## trigonal Cr5FeSe3Te3 in P3m1, -0.5% (0001) biaxial strain
r²SCAN results
magnetic moment: 1.8 Bohr magnetons per atom

## MnFeGe2 in P21, +0.8% uniaxial strain along [100]
PBE results
magnetic moment: 0.8 Bohr magnetons per atom

## trigonal NiAgCu in P3m1
RPBE results
magnetic moment: 0.1 Bohr magnetons per atom

## cubic FeCoPt2 in Fm-3m
PW91 results
remark: not the ground state
magnetic moment: 1.4 Bohr magnetons per atom

## tetragonal Ca2TiMnO6 in P4/mmm, at 4 GPa
LDA results
remark: not the ground state
magnetic moment: 0.3 Bohr magnetons per atom

## MnSiN2 in Pna21, +1% biaxial strain in the (010) plane
PBEsol results
magnetic moment: 0.0 Bohr magnetons per atom

## rhombohedral Li10Mn3F16 in R-3m
PBE+U results
magnetic moment: 0.2 Bohr magnetons per atom

## monoclinic MnZnSb2O7 in C2, uniaxially strained by -1.6% along [010]
PBE results
magnetic moment: 0.5 Bohr magnetons per atom